{"compound": "15 µm of 2H-GaN, doped to 8e15 cm⁻³", "method": "VASP (mBJ)", "V_(BR) [V]": 2290, "electric field at αn = 10⁴ cm⁻¹ [MV/cm]": 4.12}
{"compound": "RbSnTeCl", "space_group": "Pmn21", "method": "DFT-r2SCAN", "E_form [eV atom⁻¹]": -1.21}